Q: What does r2SCAN with HSE06 band edges + a polaron self-interaction correction give for Ru on Ga's site in wurtzite GaN in P63mc (remark: such peaks were too low in GaN)?
A: The vertical emission energy for radiative hole capture by the 0 state is 1.81 eV.

Q: What does r2SCAN with HSE06 band edges give for F substituting for As (F_As) in CuAu-ordered GaAlAs2 (alloy with an ordered atomic arrangement) (remark: such peaks were too low in GaN)?
A: The emission peak energy for radiative electron capture in charge state +2 is 0.72 eV.

Task: estimate the r2SCAN with HSE06 band edges result for Cr on Cd's site in zinc-blende CdS in F-43m (remark: such peaks were too low in GaN; this method missed its lab check on levels).
Answer: vertical emission energy for radiative hole capture by the 0 state 0.81 eV

Task: estimate the r2SCAN with HSE06 band edges + a polaron self-interaction correction result for In substituting for Ta (In_Ta) in B-Ta2O5 in C2/c, #15 (remark: such peaks were too low in GaN).
Answer: emission peak energy for radiative electron capture in charge state -1 2.05 eV

Task: estimate the r2SCAN with HSE06 band edges result for B substituting for O (B_O) in Si2ON2 in Cmc21, #36 (remark: such peaks were too low in GaN).
Answer: vertical emission energy for radiative hole capture by the -1 state 2.71 eV

Task: estimate the r2SCAN with HSE06 band edges result for Na substituting for Si (Na_Si) in GeSi3 in P-4m2, #115 (ordered alloy, Wyckoff position 2g with 2 Si and 2 Ge neighbors at an average distance of 2.38 Å) (remark: such peaks were too low in GaN; this method missed its lab check on levels).
Answer: emission peak energy for radiative electron capture in charge state +1 0.49 eV

Q: What does r2SCAN with HSE06 band edges give for a Cu interstitial (Cu_i) in HfZrO4 in P21, #4 (alloy with an ordered atomic arrangement) (remark: a lower state may be missing; the carriers may be the host's own; such peaks were too low in GaN)?
A: The emission peak energy for radiative electron capture in charge state +2 is 2.64 eV.

Q: What does r2SCAN with HSE06 band edges + a polaron self-interaction correction give for Ga substituting for Y (Ga_Y) in Y3Al5O12 garnet (remark: such peaks were too low in GaN)?
A: The emission peak energy for radiative electron capture in charge state +1 is 3.51 eV.

Q: What does r2SCAN with HSE06 band edges give for interstitial N in ceria (CeO2) in Fm-3m (remark: a lower state may be missing; such peaks were too low in GaN)?
A: The emission peak energy for radiative electron capture in charge state 0 is 1.22 eV.

Task: estimate the r2SCAN with HSE06 band edges result for an Ag interstitial (Ag_i) in polar orthorhombic HfO2 in Pca21, #29 (remark: a lower state may be missing; the carriers may be the host's own; such peaks were too low in GaN).
Answer: vertical emission energy for radiative hole capture by the -1 state 3.13 eV

Q: What does r2SCAN with HSE06 band edges give for Rh substituting for In (Rh_In) in ZnInGaO4 in R3m, #160 (remark: such peaks were too low in GaN)?
A: The emission peak energy for radiative electron capture in charge state +1 is 1.03 eV.

Q: What does r2SCAN+rVV10 with HSE06 band edges give for C substituting for Mo (C_Mo) in 2H-MoSe2 (remark: such peaks were too low in GaN)?
A: The emission peak energy for radiative electron capture in charge state 0 is 0.82 eV.

Task: estimate the r2SCAN with HSE06 band edges result for B substituting for O (B_O) in A-type La2O3 (site 1a, local environment La: 6, O: 6, mean bond length at the site 2.94 Å) (remark: such peaks were too low in GaN).
Answer: vertical emission energy for radiative hole capture by the +1 state 2.38 eV

Q: What does r2SCAN with HSE06 band edges give for a Pt interstitial (Pt_i) in wurtzite AlN (remark: a lower state may be missing; such peaks were too low in GaN)?
A: The emission peak energy for radiative electron capture in charge state +1 is 2.65 eV.

Task: estimate the r2SCAN with HSE06 band edges result for N on O's site in ferroelectric LiNbO3 in R3c (remark: such peaks were too low in GaN; this method missed its lab check on levels).
Answer: emission peak energy for radiative electron capture in charge state 0 1.81 eV

Task: estimate the r2SCAN with HSE06 band edges result for Br substituting for O (Br_O) in beta-Ga2O3 in C2/m, #12 (4i lattice site, nearest-neighbour shell of 3 Ga atoms, mean separation 1.91 Å) (remark: the carriers may be the host's own; a charge may not be stable; such peaks were too low in GaN; this method missed its lab check on levels).
Answer: emission peak energy for radiative electron capture in charge state +2 3.02 eV

Task: estimate the r2SCAN with HSE06 band edges result for Fe substituting for Zn (Fe_Zn) in zinc blende ZnSe (remark: such peaks were too low in GaN; this method missed its lab check on levels).
Answer: emission peak energy for radiative electron capture in charge state +1 1.44 eV

Q: What does r2SCAN with HSE06 band edges give for a Ni interstitial (Ni_i) in cubic SrTiO3 in Pm-3m, #221 (remark: a lower state may be missing; such peaks were too low in GaN)?
A: The emission peak energy for radiative electron capture in charge state +3 is 1.64 eV.

Q: What does r2SCAN with HSE06 band edges give for Bi on Zn's site in Zn2SnO4 in P4122 (on the 4c site with 4 O neighbours at a mean 1.99 Å) (remark: such peaks were too low in GaN)?
A: The emission peak energy for radiative electron capture in charge state +2 is 1.87 eV.

Q: What does r2SCAN with HSE06 band edges give for W on Al's site in YAl3N4 in Cm (an ordered alloy, on the 2a site with 4 N neighbours at a mean 1.96 Å) (remark: an unsure finite-size correction; such peaks were too low in GaN)?
A: The emission peak energy for radiative electron capture in charge state +3 is 1.07 eV.

Q: What does r2SCAN with HSE06 band edges give for In substituting for Ca (In_Ca) in fluorite CaF2 (remark: such peaks were too low in GaN; this method missed its lab check on levels)?
A: The vertical emission energy for radiative hole capture by the -1 state is 4.07 eV.

Task: estimate the r2SCAN with HSE06 band edges result for a Cu interstitial (Cu_i) in monoclinic ZrO2 in P21/c, #14 (remark: a lower state may be missing; such peaks were too low in GaN).
Answer: emission peak energy for radiative electron capture in charge state +2 1.60 eV

Task: estimate the r2SCAN with HSE06 band edges result for C substituting for Al (C_Al) in Al7BN8 in Cm, #8 (ordered alloy, Wyckoff position 4b, coordinated by 4 N at an average distance of 1.90 Å) (remark: such peaks were too low in GaN; this method missed its lab check on levels).
Answer: vertical emission energy for radiative hole capture by the -1 state 1.42 eV

Q: What does r2SCAN+rVV10 with HSE06 band edges give for Zr on Mo's site in 3R-MoS2 in R3m (remark: such peaks were too low in GaN)?
A: The vertical emission energy for radiative hole capture by the -2 state is 0.70 eV.

Task: estimate the r2SCAN with HSE06 band edges result for a Pt interstitial (Pt_i) in alpha-Si3N4 in P31c, #159 (remark: a lower state may be missing; such peaks were too low in GaN).
Answer: emission peak energy for radiative electron capture in charge state +1 2.88 eV

Task: estimate the r2SCAN+rVV10 with HSE06 band edges result for Re substituting for W (Re_W) in 2H-WSe2 (remark: such peaks were too low in GaN).
Answer: vertical emission energy for radiative hole capture by the 0 state 0.86 eV

Task: estimate the r2SCAN with HSE06 band edges result for As substituting for Al (As_Al) in MgAl2O4 spinel (remark: such peaks were too low in GaN).
Answer: vertical emission energy for radiative hole capture by the +1 state 1.93 eV

Q: What does r2SCAN with HSE06 band edges give for a Cu interstitial (Cu_i) in rutile MgF2 in P42/mnm, #136 (remark: a lower state may be missing; an unsure finite-size correction; such peaks were too low in GaN)?
A: The emission peak energy for radiative electron capture in charge state +2 is 4.06 eV.

Q: What does r2SCAN with HSE06 band edges give for a Cr interstitial (Cr_i) in 4H-SiC (remark: a lower state may be missing; such peaks were too low in GaN)?
A: The emission peak energy for radiative electron capture in charge state +2 is 1.64 eV.

Q: What does r2SCAN with HSE06 band edges give for a Cl interstitial (Cl_i) in sapphire (Al2O3) (remark: a lower state may be missing; the guest may have taken a host atom's site; such peaks were too low in GaN)?
A: The emission peak energy for radiative electron capture in charge state 0 is 1.87 eV.

Q: What does r2SCAN with HSE06 band edges give for Ga substituting for Y (Ga_Y) in trigonal YOF (remark: such peaks were too low in GaN)?
A: The vertical emission energy for radiative hole capture by the -2 state is 3.03 eV.

Task: estimate the r2SCAN with HSE06 band edges result for a C interstitial (C_i) in bixbyite Dy2O3 (remark: a lower state may be missing; such peaks were too low in GaN).
Answer: vertical emission energy for radiative hole capture by the +1 state 1.74 eV